PBEsol+U+SOC predicts that orthorhombic Pr$_{5}$P$_{4}$S (Immm) has a net moment of 1.0 μB per atom. rSCAN predicts that orthorhombic In$_{3}$B$_{2}$As$_{5}$ (Imm2) (remark: doubtful: it includes the strain energy of another functional's geometry) has an energy of formation of 0.0 eV per atom.